{"compound": "clean Mo(110)", "system": "surface Mo atom (bonded to 10 Mo, and to N of the adsorbate; 0.2 Å above the adsorbate-free surface's top heavy atom; one of 3 alike) beside intact adsorbed W(NtBu)2(NMe2)2, adsorbed at an areal density of 0.65/nm²", "method": "RPBE ΔSCF on r2SCAN+rVV10 geometries", "remark": "its lab check passed, but had no case like this; partly dissociated, with a bond stretched by over 18%; at best metastable, as a reacted form is lower", "core-level Mo 3d5/2 binding energy (from the Fermi level, calibrated to one measured line) [eV]": 227.84, "core-level Mo 3d5/2 binding-energy shift (relative to the substrate's own line) [eV]": -0.05}